According to r²SCAN+rVV10//rev-vdW-DF2, the reaction Ru(Me-amd)2(CO)2* + H* → Ru(Me-amd)(CO)2* + HMe-amd* on Ru(0001) precovered with 5.0 H per nm² (1.59 nm² cell, HMe-amd: N,N'-dimethylacetamidine, Me-amd: N,N'-dimethylacetamidinate) (remark: the same calculation in rev-vdW-DF2 missed its lab check on clean surfaces' barriers; the saddle has no imaginary mode on a rigid slab; the search may have missed a lower arrangement of the layer; the clean surface's value is doubtful; the barrier may be too low, as DFT didn't follow the whole path; DFT didn't follow the whole path; the clean surface's cell may differ in width) has a change in apparent activation energy relative to the clean surface, both measured from the gas phase of 0.00 eV.

At the optB88-vdW//rev-vdW-DF2 level, the decomposition of surface-bound MoO2F2 to surface-bound MoO2F and F on Mo(110) with 23.2 coadsorbed B atoms per nm² (A = 1.12 nm²) (remark: the same calculation in rev-vdW-DF2 missed its lab check on clean surfaces' barriers; it binds differently on the clean surface) shows a change in apparent activation energy relative to the clean surface, both measured from the gas phase of 3.45 eV.